Q: What does r2SCAN meta-GGA give for La₄NiSn₂ (space group P2₁/m, monoclinic)?
A: The lanthanum 5d density of states at the Fermi energy per eV per lanthanum atom is 0.71, the lanthanum 4f density of states at the Fermi energy per eV per lanthanum atom is 0.070, the nickel 3d density of states at the Fermi energy per eV per nickel atom is 0.18, the tin 5s density of states at the Fermi energy per eV per tin atom is 0.015 and the tin 5p density of states at the Fermi energy per eV per tin atom is 0.22.

Task: estimate the r2SCAN meta-GGA result for Sr₂CaPt₄Zn₃ (space group P4̄m2, tetragonal).
Answer: bare conduction-electron plasma energy E_p 3.77 eV, smallest principal value of unscreened ħω_p 3.69 eV, ħω of the lowest plasmon 10.94 eV, plasmonic quality factor −ε_1/ε_2 at 633 nm 0.21, solar energy absorption of an opaque layer 42 % and visible light transmittance of a 10 nm film 34 %

Q: What does r2SCAN meta-GGA give for Li₃MnV₂S₆ (space group C2/m, monoclinic)?
A: The net magnetization is 0.48 T and the spin polarisation at the Fermi level is 100 %.

Q: What does r2SCAN+rVV10 shifted to the HSE06 gap give for CsCuPS₄ (space group I4/mcm, tetragonal)?
A: The calculated energy difference ΔE (absorption onset minus band gap) is 0.04 eV, the direct absorption onset at α = 10 μm⁻¹ is 2.03 eV, the 589 nm absorption coefficient due to k-conserving transitions is 65 per μm and the ideal solar cell efficiency for a 0.5 μm thick absorber with direct absorption only is 10.1 %.

Task: estimate the r2SCAN meta-GGA result for SrNiZn₃ (space group Cmcm, orthorhombic).
Answer: real permittivity ε′ at 633 nm -4.8 and imaginary part of the relative permittivity at 633 nm 17

Q: What does r2SCAN meta-GGA give for Hf₂Co₃Ga (space group P6₃/mmc, hexagonal)?
A: The bare conduction-electron plasma energy E_p is 1.97 eV, the smallest principal value of unscreened ħω_p is 1.52 eV, the ħω of the lowest plasmon is 18.42 eV, the solar energy absorption of an opaque layer is 39 %, the visible light transmittance of a 10 nm film is 17 % and the width of the hyperbolic frequency range is 0.00 eV.

Q: What does r2SCAN meta-GGA give for CaPdGa2Si (space group Cmcm) (remark: metallic, and in good metals electrons carry most of the heat)?
A: The K/G is 2.48, the speed of sound (longitudinal) is 4.86 km/s, the transverse wave speed c_T is 2.49 km/s, the mean sound velocity v_m is 2.79 km/s, the Debye temperature T_D is 314 K and the minimum lattice thermal conductivity is 0.78 W/m-K.

Q: What does r2SCAN meta-GGA give for CuSCN (space group P63mc)?
A: The magnitude of C_Q(S) is 35.9 MHz and the position of the highest-frequency peak in the sulfur NQR spectrum is 18.0 MHz.

Q: What does r2SCAN meta-GGA give for Ca₃Ag₂Au₄ (space group C2/m, monoclinic)?
A: The Im ε_inter at ħω = 3 eV is 5.4 and the Im ε_inter at ħω = 5 eV is 4.5.

Q: What does r2SCAN meta-GGA give for LaZn₂Al₂ (space group I4/mmm, tetragonal)?
A: The Al 3p PDOS per atom integrated over occupied states is 2.6 and the mean energy of the filled aluminum 3p states measured from the Fermi level is -2.94 eV.

Q: What does r2SCAN meta-GGA give for ZrTiPt₆ (space group P4/mmm, tetragonal)?
A: The g(E_F) is 0.16 per eV per atom.

Q: What does r2SCAN+rVV10 give for LaPoI (space group Pmmn, orthorhombic)?
A: The occupied I 5p band center relative to the valence band maximum is -2.07 eV.

Q: What does r2SCAN meta-GGA give for LiCu₃MnS₄ (space group P4̄3m, cubic)?
A: The copper 3d density of states at the Fermi energy per eV per copper atom is 0.34, the manganese 3d density of states at the Fermi energy per eV per manganese atom is 0.76 and the sulfur 3p density of states at the Fermi energy per eV per sulfur atom is 0.47.

Task: estimate the r2SCAN meta-GGA result for Ca₇In₃O₂ (space group Cmmm, orthorhombic).
Answer: d_NN(Ca–O) 2.33 Å, In–In nearest-neighbor distance 3.16 Å and d_NN(Ca–In) 3.32 Å

Q: What does r2SCAN+rVV10 give for BaPaAs₂ (space group R3̄m, rhombohedral)?
A: The formation energy per atom is -1.3 eV atom⁻¹.

Task: estimate the r2SCAN meta-GGA result for ScHfZr₂O (space group P4/mmm, tetragonal).
Answer: resistivity–mean free path product along the worst axis 12.2 ×10⁻¹⁶ Ω m²